Simulation summary

We ran DFT-HSE06 on hexagonal CaPdSb in P6_3/mmc, no. 194 and found that its theoretical band gap is 0.00 eV.
When rhombohedral GaCoF6 in R-3, no. 148 is calculated with PET-OMat-S (machine-learned potential), the minimum optical phonon frequency ω_min at the Γ point (imaginary modes negative) is 114.4 cm-1.